| crystal | symmetry | case | method | remark | result |
|---|---|---|---|---|---|
| LiRaAgAs2(100) slab | I-4m2, #119 | t_film = 9.2 Å | r²SCAN | - | surface energy 0.76 J/m² |
| Ba2TaN3(001) slab | C2/c, #15 | t_film = 19.7 Å | HSE | - | surface energy 0.69 J/m² |
| DyNi2Ge2 | I4/mmm | - | HSE | - | calculated band gap Eg 0.00 eV |
| BaRuPtO6(11-20) slab | P312, #149 | t_film = 5.3 Å | HSE | - | calculated Eg^dir 1.905 eV; maximum atom-resolved spin moment 0.886 μ_B |
| BaAgSeF(100) slab | P4/nmm, #129 | t_film = 4.3 Å | HSE | - | electron affinity (EA) 2.67 eV |
| InAl2P2Sb | Cm | Se substituting for P (next to 3 Al and 1 In), 1 in 12 | r²SCAN | - | lattice parameter a 13.58 angstrom; lattice constant b 4.164 angstrom; cell parameter along the c axis 5.849 angstrom; mean distance between the dopant and its 4 nearest neighbours 2.614 angstrom; atomic volume change ΔΩ/Ω0 0.784 % |
| IrCoAl2 | - | (110) film, about 10 Å thick, with Ge for the outermost Al | vdW-DF2 | - | WF 5.07 eV |
| Al5N3O3 | Pmm2, #25 | P-on-O substitution (2-fold site), site fraction 1/12 | LDA | - | M_tot per cell 1 μ_B; maximum atom-resolved spin moment 0.802 μ_B |
| Ca3MgIn4(110) slab | P4/mmm, #123 | t_film = 13.1 Å | HSE | doubtful: the cell's symmetry or starting geometry may have kept it from a lower structure | average DOS within approximately ±0.2 eV of the Fermi level 0.331 states/eV per atom |
| Ir7Co | Fm-3m, #225 | Ni-on-Co substitution, site fraction 1/4 | PBEsol+DMFT | - | largest persistent d-electron local moment in the paramagnet 0.870 μ_B; largest instantaneous d-shell magnetic moment 1.681 μ_B |
| CaRh2GaSi | P4/nmm | (100) surface, 4.1 Å film | MACE-MPA-0 (machine-learned potential) | - | surface energy 1.18 J/m² |
| Zr2RuZn | P4/mmm, #123 | - | PET-MAD-S 1.6 (machine-learned potential) | - | bulk modulus B 117 GPa |